DFT results

PbGe3Si14C2 [Pm] by HSE12s → computed E_g (direct) 0.253 eV
Y2VAsO8 [I-4] by DFT-r2SCAN → computed E_g (direct) 3.390 eV
C16H10HgN4O2 [P-1] by HSE06+D3(BJ) → computed E_g (direct) 2.740 eV, hole effective mass m_h* harmonically averaged over directions 1.397 m0
C12H24N2S2 [P-1] by DSH → computed E_g (direct) 5.001 eV
BeCaO2 [I-42d] by DFT-r2SCAN → computed E_g (direct) 5.452 eV
Zn4InAlO7 [P6_3/mmc] by HSE06@PBE → computed E_g (direct) 3.096 eV
Ra4SrTe5 [R-3m], fixed Ba4SrTe5 cell by MVS → computed E_g (direct) 2.678 eV
BeHg2SSe2 [Imm2] by DFT-HSE06 → computed E_g (direct) 0.808 eV